First-principles data

orthorhombic GeHf3O8 in Pmmm, orthorhombic by PW91 -> formation energy -3.02 eV per atom
rhombohedral TaNbV3Mn in R3m, rhombohedral by DFT-PBE -> formation energy -0.20 eV per atom
monoclinic Hf2Zr3N5 in C2/m, monoclinic by PET-OMat-S (machine-learned potential) -> formation energy -1.82 eV per atom
YIn2Cu3O6 in C2/m by DFT-r2SCAN (remark: doubtful: it includes the strain energy of another functional's geometry) -> formation energy -1.76 eV per atom
orthorhombic TaNbP2 in Pmm2, orthorhombic, Pmm2 site ordering, fraction of unlike pairs = 38% by DFT-r2SCAN -> formation energy -1.06 eV per atom
hexagonal CaHgSb in P-62m, hexagonal by DFT-PBE (remark: doubtful: it includes the strain energy of another functional's geometry) -> formation energy -0.63 eV per atom
trigonal GdYO3 in P3m1, trigonal by DFT-PBEsol -> formation energy -3.60 eV per atom
ZrTi3O8 in P-4m2 by DFT-r2SCAN -> formation energy -3.45 eV per atom